* Ba4Zn3Al [Pmm2]: r2SCAN meta-GGA unit-cell parameter a 4.662 angstrom, lattice parameter b 5.421 angstrom, c-axis lattice parameter 11.17 angstrom, density 4.543 g/cm^3, mean nearest-neighbour distance 2.953 angstrom, shortest Zn–neighbor distance in the first coordination shell 2.485 angstrom
* Sr2IrBiO6 [P-1]: DFT (PBEsol) (remark: not the ground state) unit-cell parameter a 5.677 angstrom, lattice parameter b 5.778 angstrom, c-axis lattice parameter 5.897 angstrom, density 7.920 g/cm^3, mean nearest-neighbour distance 2.108 angstrom